DFT results

DFT (r2SCAN) predicts that ZrTi₂Ni₂Pd₂As₄ [Pm] has a formation energy from the elements of -0.80 eV/atom.
DFT (r2SCAN) gives Fe₁₃Co₂ [C2/m] a formation energy from the elements of -0.07 eV/atom.
r2SCAN+rVV10 predicts that C₆H₄CuN₄O₂ [P2₁/c] has a formation energy from the elements of -0.10 eV/atom.
DFT (r2SCAN) predicts that La₃TiO₄Cl₅ [Pnma] has a formation energy from the elements of -3.25 eV/atom.
DFT (r2SCAN) predicts that Na₂La(CO₃)(PO₄) [P2₁/m] has a formation energy from the elements of -2.53 eV/atom.
r2SCAN+U+rVV10 predicts that RbTlCoBr₄ [P2₁/m] has a formation energy from the elements of -1.14 eV/atom.
r2SCAN+U predicts that CuHgH₂F₆ [P2₁/c] has a formation energy from the elements of -1.68 eV/atom.
DFT (r2SCAN) predicts that HfMoAs [P6̄2m] has a formation energy from the elements of -0.74 eV/atom.
r2SCAN+rVV10 predicts that Sr₄BiI₅ [C2/m] has a formation energy from the elements of -1.76 eV/atom.
DFT (r2SCAN) predicts that Li₄Ce₃YSe₈ [R3̄m] has a formation energy from the elements of -1.93 eV/atom.
DFT (r2SCAN) predicts that Hf₂TiInN [P4/mmm] has a formation energy from the elements of -0.90 eV/atom.
DFT (r2SCAN) gives Zr₄C₂TeSe [P6̄m2] a formation energy from the elements of -1.22 eV/atom.
DFT (r2SCAN) gives NaZn₄As₃ [P6₃/mmc] a formation energy from the elements of -0.35 eV/atom.
DFT (r2SCAN) predicts that BaCa₄Mg [Pmma] has a formation energy from the elements of 0.01 eV/atom.
DFT (r2SCAN) predicts that MgTiIrGa [F-43m] has a formation energy from the elements of -0.57 eV/atom.
DFT (r2SCAN) predicts that Y₃Mg₃Pt₂Ga [P6̄2m] has a formation energy from the elements of -0.81 eV/atom.
DFT (r2SCAN) predicts that HfZrAu [P4/mmm] has a formation energy from the elements of -0.46 eV/atom.
DFT (r2SCAN) predicts that Dy₂Ni₃Si₅ [Ibam] has a formation energy from the elements of -0.82 eV/atom.
DFT (r2SCAN) gives GaTi₂V₂Se₈ [Imm2] a formation energy from the elements of -1.12 eV/atom.
r2SCAN+rVV10 predicts that AgScSnTe₃ [P2₁/m] has a formation energy from the elements of -0.67 eV/atom.
DFT (r2SCAN) gives Hf₈C₅ [R3̄m] a formation energy from the elements of -0.87 eV/atom.
DFT (r2SCAN) gives La₃Ga₂Al₉ [Immm] a formation energy from the elements of -0.42 eV/atom.
DFT (r2SCAN) gives Ba₃LaZn₄ [P4/mmm] a formation energy from the elements of -0.20 eV/atom.
DFT (r2SCAN) predicts that HfNi₄Rh [F4̄3m] has a formation energy from the elements of -0.40 eV/atom.